First-principles data

According to HSEsol, GaInN5Sc3 [R3m, #160] (remark: doubtful: it includes the strain energy of another functional's geometry) has an enthalpy of mixing ΔH_mix from the R-3m end members Sc3In2N5 and Sc3Ga2N5 of 11.67 meV atom⁻¹.